At the PBE level, TaWCo$_6$ intermetallic (No. 187) (ferromagnetic) shows a formation energy of -0.16 eV/atom. At the MACE-MPA-0 (machine-learned potential) level, NbSi$_4$C$_4$Sn (No. 44) shows an atomic volume of 13.6 Å³/atom. According to PBE, Na$_3$Cl$_2$Br (No. 71) has a lowest zone-center optical phonon frequency (negative if imaginary) of 79.00 1/cm and an orientationally averaged electronic relative permittivity ε$_r$,∞ of 2.603. At the LDA level, cubic perovskite SrNbO3 (Pm-3m) (+2.4% uniaxial strain along [111]) (remark: doubtful) shows an average DOS within approximately ±0.2 eV of the Fermi level of 0.239 states/eV per atom. At the PBEsol level, W$_3$Ta$_2$CN$_4$ (No. 38) (uniaxially strained by +1% along [001], zero transverse strain) shows an average nearest-neighbor distance of 2.198 Å, a minimum first-shell coordination distance d$_{min}$ of C of 2.198 Å and a distance from C to its farthest first-shell neighbor of 2.235 Å. According to PET-OMat-S+D3(BJ) (machine-learned potential), ordered HfS$_{0.5}$Se$_{1.5}$ (No. 156) (uniaxial strain ∥ [11$\bar{2}$0]: -1.2%) has an atomic volume of 23.4 Å³/atom. At the r2SCAN level, RhCu (P-6m2) shows a formation energy of 0.08 eV/atom. According to WC, In5GaP3As3 (Cm) (remark: doubtful: it includes the strain energy of another functional's geometry) has a formation energy of -0.23 eV/atom. At the MACE-MPA-0 (machine-learned potential) level, the titanium molybdenum chromium nitride TiMo$_4$Cr$_3$N$_8$ (No. 156) shows a Voigt–Reuss–Hill shear modulus of 167.2 GPa, a modulus of elasticity (Hill average) of 433.9 GPa, an elastic tensor component C$_{11}$ of 568.8 GPa, an elastic tensor component C$_{12}$ of 232.4 GPa, an elastic tensor component C$_{13}$ of 235.6 GPa and an elastic tensor component C$_{33}$ of 684.8 GPa. According to PBE+D3(BJ), the gold bismuth chloride AuBiCl$_4$ (No. 65) (at 6 gigapascals) has a distance from Au to its farthest first-shell neighbor of 2.574 Å and a change in cell volume of -12.78 %. At the MACE-MPA-0 (machine-learned potential) level, InScS3 (P63/mmc) shows an atomic volume of 23.4 Å³/atom. At the HSEsol level, ordered Hf$_{0.25}$Zr$_{0.25}$Ti$_{0.5}$O$_2$ (No. 115) (-1.6% isotropic strain within the (110) plane) shows a calculated band gap of 3.61 eV.